[r2SCAN] Fe4Co3Pd (I4/mmm), (100) surface, 7.7 Å film: magnetization M = 2.28 μ_B/atom